Within HSE06, a free-standing 2D crystal of USbAsO<sub>6</sub> (+3% in-plane biaxial strain) is found to have a calculated minimum vertical band gap of 3.686 eV and a mean normal membrane stress (tension positive) of 1.546 N/m.

orthorhombic Mn<sub>5</sub>CoIn<sub>6</sub> in Immm was studied in HSE06, where its calculated band gap equals 0.00 eV.

triclinic C<sub>7</sub>H<sub>7</sub>Cl<sub>2</sub>CuN<sub>7</sub> in P-1 (3 GPa) was studied in DD-r²SCANH, where its maximum atom-resolved spin moment equals 0.720 Bohr magnetons.

Within MACE-MPA-0 (machine-learned potential), Fe3Co4Si in I41/amd is found to have a bulk modulus of 213 GPa.

Within PBEsol, rhombohedral Pb<sub>2</sub>STe in R3m ((0001) in-plane biaxial strain of -1%) is found to have a calculated minimum vertical band gap of 0.415 eV.

Within mTASK, tetragonal CSe<sub>2</sub> in P4<sub>2</sub>/mnm is found to have a calculated band gap of 3.54 eV.

rhombohedral MoAl<sub>5</sub> in R-3c was studied in SCAN, where its D(E) averaged from about 0.4 eV below to about 0.4 eV above E<sub>F</sub> equals 0.268 states/eV per atom.

UPtSn in F-43m was studied in LDA, where its bulk modulus equals 136 GPa.